A surface Si atom (bonded to 3 Si, and to C of the adsorbate; 0.6 Å below the adsorbate-free surface's top heavy atom; one of 2 alike) beside intact adsorbed CH2 on H/Si(100)-(2×1) (1 ML, one H per dimer atom) (coverage 0.85 per nm²) was studied in PBEsol ΔSCF on r²SCAN+rVV10 geometries (remark: at best metastable, as a reacted form is lower; a bond of the surface opens), where its binding energy Eb of the silicon 2p3/2 level with respect to the vacuum level of the surface without adsorbates (calibrated to one measured line) equals 104.16 eV and its Si 2p3/2 CLS relative to the substrate component equals 0.17 eV.

Within HSE06-D3(BJ)//r²SCAN+rVV10, an inhibitor layer of HCOOH (bound by HCOOH + OH* → CHO2* + H2O) on methylated a-SiO2 (SiOCH model) with 2.8 Si-CH3 and 1.4 OH per nm² (1.45 nm² cell) (remark: r2SCAN+rVV10 missed its lab check on layers' densities and losses; another form might fill its gaps; one patch of a glass that a learned potential made; the full layer is unfavourable at 200 °C and 100 Pa; the slab may have a lower form) is found to have a differential reaction energy per molecule between coverages of 0.7 and 1.4 nm⁻² of 0.55 eV.

Within HSE06 + transition-state theory with r²SCAN prefactors, oxygen vacancy in amorphous Ga–Zn–O (Ga:Zn = 1:5) (150-atom sample no. 7) (remark: a learned potential made the glass; not checked against measurements; corrected for the glass's own relaxation) is found to have a defect diffusivity at 100 °C in charge state +2, as log10(D in cm²/s) of -21.2, a defect diffusivity at 200 °C in charge state +2, as log10(D in cm²/s) of -17.1, a defect diffusivity at 300 °C in charge state +2, as log10(D in cm²/s) of -14.3 and a defect diffusivity at 400 °C in charge state +2, as log10(D in cm²/s) of -12.4.

Within PBEsol + Boltzmann transport with a constant mean free path, YRu2Ge2 (I4/mmm) (r2SCAN structure) (remark: the same calculation in r2SCAN missed its lab check) is found to have a low-field ordinary Hall constant at 295 K for a field applied along the a direction (positive if hole-like) of 1.30 ×10⁻¹⁰ m³/C, a 295 K low-field ordinary Hall coefficient (B along c, electrons negative, holes positive) of 2.32 ×10⁻¹⁰ m³/C and an orientationally averaged weak-field ordinary Hall coefficient at 295 K of 1.64 ×10⁻¹⁰ m³/C.

Within PBEsol (partly with r²SCAN force constants) + T-matrix, a silicon interstitial defect (Si_{i}) in carbon (C) (Fd-3m) (neutral, 2 unpaired electrons) (remark: not checked against measurements; leaves out scattering by the defect's spin or reorientation; from a small supercell, whose images affect the defect strongly) is found to have a frequency of resonant phonon scattering of 7.5 THz.

The reaction In(NMe2)* + F* + Ga(NMe2)3(g) → In(NMe2)2* + GaF(NMe2)2(g) at a top In atom (originally bonded to 3 O and 3 F) on F-covered bixbyite In2O3(111) with 3.4 F atoms per nm² (1.78 nm² cell) was studied in RPBE//r²SCAN+rVV10 (remark: not checked against measurements; a state may be metastable), where its reaction energy for uptake of the ligand equals 0.88 eV.

A Si atom (bonded to 3 O at 1.70 to 1.74 Å; 1.7 Å from the defect's centre; 1.7 Å into the amorphous SiO2 from the interface) at an O vacancy (charge -1; spin moment 1 μB; 2.7 Å into the amorphous SiO2 from the interface) in a stack of SiO2 on Si3N4 was studied in HSE06 ΔSCF (remark: atoms' shifts narrowly missed their lab check; one small model of the interface; the mean of any spin-split line; the frozen core made Si's shifts 12% too large in test molecules), where its Si 2p core-level shift relative to the same atom in the defect-free structure equals -3.37 eV.

The reaction C5H7O2* + H2O → Hacac + OH* at a full inhibitor layer of acetylacetone (enol) (bound by Hacac → C5H7O2* + ½ H2; 2.5 per nm²) on bare Ru(0001) slab (1.57 nm² cell) was studied in rev-vdW-DF2//r²SCAN+rVV10 (remark: r2SCAN+rVV10 missed its lab check on layers' densities and losses; a higher saddle may lie on the way), where its reaction barrier from the adsorbed state equals 0.73 eV and its apparent activation energy relative to the separated reactants equals 0.28 eV.

the aqueous cleavage of the Si-O bond of Si(CH3)3-OSi(CH3)2(OSi(CH3)3) by OH⁻ (3 further explicit waters, etchant at 1 mol/L, associative path) was studied in LC-ωPBE-D3(BJ)/SMD//B3LYP-D4 (remark: this method missed its lab check), where its G(reactant complex) − G(separated reactants) at 25 °C equals 36.2 kJ/mol, its relative Gibbs energy of TS1 (Si-O formation, 25 °C, separated reactants taken as zero) equals 91.2 kJ/mol, its Gibbs free energy of the intermediate (adduct) relative to the separated reactants at 25 °C equals 75.9 kJ/mol, its relative free energy of TS2 at 25 °C (Si-O cleavage, separated reactants taken as zero) equals 97.4 kJ/mol and its free energy of the product complex with respect to the isolated reactants at 25 °C equals 25.7 kJ/mol.

Within ωB97M-V/SMD//B3LYP-D4, the aqueous oxidation of the In-P bond of In(OH)2(H2O)-PH2 (a cluster model of InP) by H2O2 with H3O⁺ (3 further explicit waters, etchant at 1 mol/L, its parts already together, multistep oxidation) (remark: this method missed its lab check; no saddle was found, so a constrained structure stands in for it; includes the metal's uptake of water; the metal may hold too few waters) is found to have an Eel(TS2, In–O forming) − Eel(separated reactants) of -395.2 kJ/mol.

A surface Hf atom (bonded to 6 O, and to S of the adsorbate; 1.8 Å below the adsorbate-free surface's top heavy atom) beside intact adsorbed EtSH on hydroxylated (-111) face of monoclinic-phase HfO2 bearing 2.3 terminal and 2.3 bridging OH groups per square nanometer (coverage 0.76 per nm²) was studied in PBEsol ΔSCF on r²SCAN+rVV10 geometries (remark: its lab check passed, but had no case like this; its calibration, in a metal, may not carry over; less sure for a transition metal in a compound), where its binding energy Eb of the hafnium 4f7/2 level with respect to the vacuum level of the surface without adsorbates (calibrated to one measured line) equals 21.07 eV.

a 3-layer stack of α-In2Se3 (fourfold side down) in AbBcA BaAcB AbBcA stacking (sites lettered from the bottom, anions in capitals) was studied in optB86b-vdW (remark: not checked against measurements; rough, as the gap is nearly or fully closed), where its vacuum-aligned VBM (upper-side vacuum) equals -6.444 eV and its energy of the conduction band bottom with the top-side vacuum level set to zero equals -6.521 eV.

dissociative electron capture by gaseous CFClI to give CClI + F⁻ was studied in CCSD(T)//ωB97X-D3(BJ) (remark: not checked against measurements), where its thermodynamic threshold energy at 0 K equals 0.81 eV.

Within PBEsol, Mg and Zr co-doped wurtzite AlN (8.33% and 8.33% of cation sites, respectively) (stress-free, one quasi-random Al40Mg4Zr4N48 cell, lowest unconstrained path found for polarization reversal in 48 formula units) (remark: not checked against measurements) is found to have a polarization reversal barrier of 79.2 meV per formula unit.

the gas-phase dissociative ionization e⁻ + HfCp2(NH2)2 → HfCp2(NH2)⁺ + NH2 + 2 e⁻ was studied in r²SCAN-D4//ωB97X-D3(BJ) (remark: not checked against measurements), where its thermodynamic threshold energy at 0 K equals 8.93 eV.

Within r²SCAN+rVV10, BaSnO3 in its perovskite form ((110) film at -2% biaxial strain, space group Cmmm, pseudocubic axes a ≤ b) (remark: this method missed its lab check; functionals give different space groups; r2SCAN+rVV10 missed a lab check of how strain shifts anatase's soft mode) is found to have a wavenumber of the soft transverse optical phonon polarised along a of 132 cm-1, a frequency of the b-polarised soft phonon of 132 cm-1, a polar soft-mode frequency ωSM along c of 144 cm-1, a soft-mode dielectric strength normalised to the sum over all polar phonons (E ∥ a) of 0.18, a soft-mode fraction of the ionic dielectric constant along b of 0.18 and a Δε_soft/ε_ion along c of 0.27.